First-principles data

HfO2 (space group Pca21), Sc on Hf's site next to Ta on Hf's site
functional: HSE06 hybrid DFT
remark: some electrons of Sc_Hf–Ta_Hf(-8) may be the host's own; Sc_Hf–Ta_Hf(-8) may not be converged; some electrons of Ta_Hf(-5) may be the host's own; Ta_Hf(-5) may not be converged
binding energy (positive means attraction) for Fermi energy at the conduction band edge: -0.38 eV

corundum (aluminum oxide), (Cl_O + N_O) complex
functional: HSE06 hybrid DFT
binding energy (positive means attraction) for (Cl_O–N_O)^{••} formed from Cl_O^{•} + N_O^{•}: 0.14 eV
binding energy (positive means attraction) for (Cl_O–N_O)^{•} formed from Cl_O^{•} + N_O^{×}: 0.30 eV
binding energy (positive means attraction) for (Cl_O–N_O)^{×} formed from Cl_O^{•} + N_O′: 0.61 eV

m-zirconium dioxide, (C_O + N_O) complex
functional: PBE0
remark: C_O–N_O(+7) may not be converged; C_O(+6) may not be converged; a level of C_O–N_O may be missing
binding energy (positive means attraction) for (C_O–N_O)^{•••••••} formed from C_O^{••••••} + N_O^{•}: 0.43 eV